Lu2ScIn9 (space group P-3m1)
functional: PET-OMAD-S (machine-learned potential)
bulk modulus K: 62 GPa